First-principles data

crystal; symmetry; case; theory; remark; substitution energy E_sub [eV]
Ti2VO5; No. 15; Hf substitutional on Ti, 1 in 8; HSE06; doubtful: it includes the strain energy of another functional's geometry; -0.76